Computed values

crystal & symmetry & case & method & remark & result \\
\hline
Y$_6$CaSe$_8$ & No. 225 & neutral B interstitial defect, 60-atom supercell & r2SCAN & doubtful & density of states N(E) averaged over approximately E$_F$ ± 0.4 eV 0.327 states/eV per atom \\
YHSe2 & - & neutral Se vacancy (4-fold site) in a sheet, 32-atom cell & LDA & - & cell spin magnetic moment 0.000 μB; maximum spin magnetic moment on a single atom 0.000 μB \\
Au$_3$FrSe$_2$ & No. 164 & S-on-Se substitution, on 1 of 12 sublattice sites & HSE06 & - & calculated largest gap near E$_F$ 2.835 eV; calculated energy separation between the highest filled and lowest empty states 2.835 eV \\
Y3O & R-3c & Cl substituting for O, 1 in 8 & LDA & - & density of states N(E) averaged over approximately E$_F$ ± 0.4 eV 1.111 states/eV per atom \\
RuCo$_3$La$_2$Ge$_4$ & No. 115 & - & optPBE-vdW & - & density of states N(E) averaged over approximately E$_F$ ± 0.4 eV 0.671 states/eV per atom; electron spin polarization in an energy window around E$_F$ 9.54 %; maximum spin magnetic moment on a single atom 0.584 μB \\
Pd$_3$Sc$_2$Mg & No. 123 & - & r²SCAN+rVV10 & - & ΔH$_f$ -0.86 eV/atom \\
Ga$_2$BaSi$_2$ & No. 63 & neutral O interstitial defect, 30-atom supercell & PBEsol & - & density of states N(E) averaged over approximately E$_F$ ± 0.4 eV 0.186 states/eV per atom \\
Ag$_4$Zn$_4$Pt & No. 8 & - & LDA & doubtful: it includes the strain energy of another functional's geometry & ΔH$_{mix}$ relative to PtZn$_8$ (I4/mmm) and PtAg$_8$ (I4/mmm) -43.49 meV per atom \\
Y3Zn2Ga & P4/mmm & - & r²SCAN+D3(BJ) & - & density of states N(E) averaged over approximately E$_F$ ± 0.4 eV 0.680 states/eV per atom \\
YAgSSe & P21 & - & PET-MAD-S 1.6 (machine-learned potential) & - & minimum optical phonon frequency ω$_{min}$ at the Γ point (imaginary modes negative) 33.66 cm^-1 \\
GaInTe$_2$(101) surface & No. 140 & d$_{slab}$ = 7.8 Å & PBEsol & - & average nearest-neighbour interatomic distance 2.723 Å; film thickness measured between the outermost atomic centers 6.158 Å; shortest interatomic distance 2.479 Å \\
Au2Cu & I4/mmm & (001) surface, 5.7 Å film & PBEsol & - & vacuum work function 5.10 eV \\
Hf$_2$Se$_3$ & No. 163 & neutral Hf self-interstitial, Hf-rich environment, 40 atoms per supercell & MS2 & doubtful: it includes the strain energy of another functional's geometry & energy of formation 0.81 eV \\
Al$_6$P$_5$As & No. 21 & - & PET-OMat-S (machine-learned potential) & - & ΔH$_f$ -0.60 eV/atom \\
Mn$_2$MgO$_8$ & No. 164 & nanosheet, 1 layer thick & r²SCAN+D3(BJ) & - & average nearest-neighbour interatomic distance 1.627 Å; vertical distance between the top and bottom atoms 6.563 Å; cell length a 5.505 Å \\
Al$_2$AsSb & No. 8 & P-on-Sb substitution (site 2 of 3), on 1 of 8 sublattice sites & optB88-vdW & - & density of states N(E) averaged over approximately E$_F$ ± 0.4 eV 0.295 states/eV per atom \\
HfTi3Ni2Si4 & Amm2 & - & PBEsol & - & ΔH$_f$ -0.82 eV/atom \\
Na4UO5 & I4/m & neutral Na vacancy, 40-atom cell, from the pure elements & PBEsol & - & energy of formation 3.77 eV \\
V2Pt3S3Se7 & Cm & sheet, 2 layers & r²SCAN+D3(BJ) & - & energy of cleavage 0.46 J/m^2 \\
Fe$_6$MgGe$_4$(0001) surface & No. 166 & d$_{slab}$ = 19.5 Å & r2SCAN & - & density of states N(E) averaged over approximately E$_F$ ± 0.2 eV 0.413 states/eV per atom; electron spin polarization in an energy window around E$_F$ -11.00 %; maximum spin magnetic moment on a single atom 2.815 μB \\
Cu$_5$PdY$_6$(010) surface & No. 65 & d$_{slab}$ = 21.8 Å & HISS & - & calculated band gap 0.00 eV \\
AuTi & - & thin (100)-oriented layer, about 14 Å thick, with copper in place of the outermost gold & SOGGA & - & density of states N(E) averaged over approximately E$_F$ ± 0.2 eV 1.119 states/eV per atom; electron spin polarization in an energy window around E$_F$ 12.04 %; maximum spin magnetic moment on a single atom 0.985 μB \\
Ir4Sb4Te3S & R3 & - & TASK & - & CBM effective mass 0.45 m_0 \\
SnAuPd$_2$ & No. 123 & - & r²SCAN+D3(BJ) & - & density of states N(E) averaged over approximately E$_F$ ± 0.4 eV 0.468 states/eV per atom \\